Simulation summary

Calculations on trigonal TiSi3C4 (P3m1) with PET-OMAD-S (machine-learned potential) yield a Hill shear modulus of 105.1 GPa, a polycrystalline Young's modulus (Hill) of 267.1 GPa, a single-crystal elastic constant C11 of 391.9 GPa, a single-crystal elastic constant C12 of 108.9 GPa, a single-crystal elastic constant C13 of 80.58 GPa and a single-crystal elastic constant C33 of 427.0 GPa.